First-principles data

Mg4Pd2GaAl(11-20) surface (No. 187), thickness t = 4.4 Å; r2SCAN; surface energy: 1.12 J/m²
Ta4Mo3(11-20) surface (No. 160), thickness t = 4.5 Å; r2SCAN; surface energy: 2.81 J/m²
Nb2CuSi2 (Immm), (100) surface, 5.5 Å film; WC (remark: doubtful: it includes the strain energy of another functional's geometry); surface energy: 2.78 J/m²
Sr2HgAsSb(100) surface (No. 36), thickness t = 4.6 Å; r2SCAN+D3(BJ); surface energy: 0.80 J/m²